Computed values

compound, case, method, remark, "reaction energy with the products still adsorbed, referenced to the separated reactants [eV]", overall energy change of reaction from isolated reactants to isolated products [eV], energy of desorption of the volatile product [eV]
"NH2/NH-terminated amorphous Si3N4 (4.3 NH2/nm², 4.3 NH/nm²)", "reaction N-H* + SiMe3(NHSiMe3) → N-SiMe3* + SiMe3(NH2) (SiMe3(NHSiMe3) = hexamethyldisilazane), simulation cell cross-section 1.16 nm²", rev-vdW-DF2//r²SCAN+rVV10, not checked against measurements; its edge-sharing tetrahedra may be unusually reactive; one patch of a glass that a learned potential made; the slab has a lower form, -0.94, -0.19, 0.75